First-principles data

We ran AFQMC on cohesion (with the RPA's size correction) on Al2GeS (I-42d, #122) and found that its AFQMC cohesive energy is 4.08 eV atom⁻¹ and its fraction of the cohesive energy due to electron correlation is 38 %.